Simulation summary

gas-phase EI fragmentation RuCl2(OH) + e⁻ → [RuCl(OH)]⁺ + Cl + 2e⁻ by r²SCAN-D4//ωB97X-D3(BJ) (remark: not checked against measurements; a ground state's spin is unsure) → thermochemical threshold energy at 0 K 11.92 eV
dissociative electron ionisation of isolated Ru(CO)3(OH2) (products: Ru(CO)3, H2O⁺, 2 e⁻) by r²SCAN-D4//ωB97X-D3(BJ) (remark: not checked against measurements) → thermochemical threshold energy at 0 K 13.37 eV
gas-phase dissociative ionization e⁻ + GaH(OiPr) → Ga(OiPr) + H⁺ + 2 e⁻ by ωB97M-V//ωB97X-D3(BJ) (remark: not checked against measurements) → thermochemical threshold energy at 0 K 14.44 eV
the gas-phase ion-pair formation e⁻ + ZnH(iPr) → Zn(iPr)⁺ + H⁻ + e⁻ by PBE0-D3(BJ)//ωB97X-D3(BJ) (remark: not checked against measurements) → thermochemical threshold energy at 0 K 9.24 eV
gas-phase dissociative ionization e⁻ + Si(tBu)F2 → SiF2⁺ + tBu + 2 e⁻ by r²SCAN-D4//ωB97X-D3(BJ) (remark: not checked against measurements) → thermochemical threshold energy at 0 K 11.91 eV
gas-phase dissociative ionization e⁻ + BEtCl2 → BCl2⁺ + C2H5 + 2 e⁻ by r²SCAN-D4//ωB97X-D3(BJ) (remark: not checked against measurements) → thermochemical threshold energy at 0 K 11.48 eV
gas-phase dissociative electron attachment e⁻ + Rh(C5Me5) → Rh⁻ + C5Me5 by r²SCAN-D4//ωB97X-D3(BJ) (remark: not checked against measurements; an atom's spin-orbit lowering may be too small) → thermochemical threshold energy at 0 K 1.89 eV
gas-phase dissociative ionization e⁻ + Sn(NHMe)(NEtMe) → Sn(NEtMe)⁺ + NHMe + 2 e⁻ by r²SCAN-D4//ωB97X-D3(BJ) (remark: not checked against measurements) → thermochemical threshold energy at 0 K 8.87 eV
SiH⁻ + H dissociation channel of electron attachment to an isolated SiH2 molecule by ωB97M-V//ωB97X-D3(BJ) (remark: not checked against measurements) → thermochemical threshold energy at 0 K 2.15 eV
gas-phase dissociative electron attachment e⁻ + YCp → Y + Cp⁻ by PBE0-D3(BJ)//ωB97X-D3(BJ) (remark: not checked against measurements; a ground state's spin is unsure; an atom's spin-orbit lowering may be too small) → thermochemical threshold energy at 0 K 2.23 eV
MnBr⁻ + Br dissociation channel of electron attachment to an isolated MnBr2 molecule by r²SCAN-D4//ωB97X-D3(BJ) (remark: not checked against measurements) → thermochemical threshold energy at 0 K 2.77 eV
gas-phase ion-pair formation e⁻ + SiCl3(NMe2) → SiCl2(NMe2)⁺ + Cl⁻ + e⁻ by PBE0-D3(BJ)//ωB97X-D3(BJ) (remark: not checked against measurements) → thermochemical threshold energy at 0 K 7.82 eV
NH3⁺ + In + 2e⁻ fragmentation channel of gas-phase In(NH3) under electron ionization by CCSD(T)//ωB97X-D3(BJ) (remark: not checked against measurements) → thermochemical threshold energy at 0 K 10.37 eV
gas-phase EI fragmentation B(SiH3)Cl2 + e⁻ → [B(SiH3)Cl]⁺ + Cl + 2e⁻ by B2GP-PLYP-D3(BJ)//ωB97X-D3(BJ) (remark: not checked against measurements) → thermochemical threshold energy at 0 K 11.82 eV
H2O⁺ + Ga + 2e⁻ fragmentation channel of gas-phase Ga(OH2) under electron ionization by B2GP-PLYP-D3(BJ)//ωB97X-D3(BJ) (remark: not checked against measurements) → thermochemical threshold energy at 0 K 12.67 eV
gas-phase dissociative electron attachment e⁻ + SeH(SiMe3) → SeH + SiMe3⁻ by ωB97M-V//ωB97X-D3(BJ) (remark: not checked against measurements) → thermochemical threshold energy at 0 K 2.63 eV
gas-phase dissociative ionization e⁻ + AlMe3(OMe2) → AlMe2(OMe2) + CH3⁺ + 2 e⁻ by ωB97M-V//ωB97X-D3(BJ) (remark: not checked against measurements) → thermochemical threshold energy at 0 K 13.56 eV
gas-phase electron-impact dissociative ionization ReO2Br + e⁻ → O⁺ + ReOBr + 2e⁻ by ωB97M-V//ωB97X-D3(BJ) (remark: not checked against measurements) → thermochemical threshold energy at 0 K 20.40 eV
the gas-phase dissociative ionization e⁻ + MoO2Cl(OiPr) → MoO2Cl + OiPr⁺ (rearranged) + 2 e⁻ by ωB97M-V//ωB97X-D3(BJ) (remark: not checked against measurements) → thermochemical threshold energy at 0 K 9.76 eV
gas-phase EI fragmentation TaO2H + e⁻ → [Ta(O)H]⁺ + O + 2e⁻ by PBE0-D3(BJ)//ωB97X-D3(BJ) (remark: not checked against measurements; a ground state's spin is unsure) → thermochemical threshold energy at 0 K 14.85 eV
gas-phase electron-impact dissociative ionization OCH2CF3 + e⁻ → H⁺ + CF3CHO + 2e⁻, parent molecule: 2,2,2-trifluoroethoxyl radical by r²SCAN-D4//ωB97X-D3(BJ) (remark: not checked against measurements) → thermochemical threshold energy at 0 K 14.81 eV
gas-phase dissociative electron attachment e⁻ + SiMeCl → SiCl + CH3⁻ by PBE0-D3(BJ)//ωB97X-D3(BJ) (remark: not checked against measurements) → thermochemical threshold energy at 0 K 3.11 eV
the gas-phase dissociative ionization e⁻ + tBu-amd → CH3CNC(CH3)3 + NtBu⁺ (rearranged) + 2 e⁻, parent molecule: the neutral radical of the N,N'-di-tert-butylacetamidinato ligand by r²SCAN-D4//ωB97X-D3(BJ) (remark: not checked against measurements) → thermochemical threshold energy at 0 K 8.90 eV
the gas-phase ion-pair formation e⁻ + SiH3(NiPr2) → SiH2(NiPr2)⁺ + H⁻ + e⁻ by r²SCAN-D4//ωB97X-D3(BJ) (remark: not checked against measurements) → thermochemical threshold energy at 0 K 9.00 eV